[optB88-vdW] lithia(100) (P42/mnm), 10.7 Å film: CBM depth below vacuum = 0.81 eV
[AM05] Au1 K1 S3(001) (C2/c), 10.3 Å film: CBM depth below vacuum = 2.65 eV